DFT results

Formula	System	Functional	Remark	Result
pristine (100) surface of TiN	bis(ethylcyclopentadienyl)ruthenium adsorbed on a full inhibitor layer of diethyl disulfide (bound by Et2S2 → 2 C2H5S*; 2.8 per nm²), 10 Pa gas pressure, 1.78 nm² cell	transition-state theory on r²SCAN+rVV10	not checked against measurements; its electronic state is in doubt; with estimated vibrations	base-10 logarithm of the equilibrium fractional coverage of the intact adsorbate at 250 °C, without reactions -8.9
amorphous HfO2 with 6.7 OH/nm²	MoO2Cl2 adsorbed on a full inhibitor layer of bis(dimethylamino)dimethylsilane (bound by SiMe2(NMe2)2 + H* → SiC4H12N* + C2H7N; 1.7 per nm²), 10 Pa gas pressure, 1.19 nm² cell	transition-state theory on HSE06-D3(BJ)//r²SCAN+rVV10	not checked against measurements; one patch of a glass that a learned potential made; with estimated vibrations	base-10 logarithm of the equilibrium fractional coverage of the intact adsorbate at 400 °C, without reactions -1.3
amorphous SiO2 with 4.1 OH/nm²	bis(1-dimethylamino-2-propoxo)nickel adsorbed on a full inhibitor layer of (dimethylamino)trimethylsilane (bound by SiMe3(NMe2) + H* → SiC3H9* + C2H7N; 2.8 per nm²), 10 Pa gas pressure, 1.45 nm² cell	transition-state theory on HSE06-D3(BJ)//r²SCAN+rVV10	not checked against measurements; crowded by its periodic images; one patch of a glass that a learned potential made; the slab has a lower form; with estimated vibrations	base-10 logarithm of the equilibrium fractional coverage of the intact adsorbate at 250 °C, without reactions -9.4
bare Cu(111)	HfCl4 adsorbed on a full inhibitor layer of butanoic acid (bound by nPrCOOH → C4H7O2* + ½ H2; 6.1 per nm²), 1.48 nm² cell, gas at 10 Pa	transition-state theory on r²SCAN+rVV10	not checked against measurements; with estimated vibrations	base-10 logarithm of the equilibrium fractional coverage of the intact adsorbate at 250 °C, without reactions -10.0
bare (110) face of tungsten	bis(ethylbenzene)molybdenum adsorbed on a full inhibitor layer of butanethiol (bound by BuSH → C4H9S* + ½ H2; 6.1 per nm²), 10 Pa gas pressure, 1.48 nm² cell	transition-state theory on r²SCAN+rVV10	not checked against measurements; a structure isn't fully relaxed; with estimated vibrations	base-10 logarithm of the equilibrium fractional coverage of the intact adsorbate at 250 °C, without reactions -9.9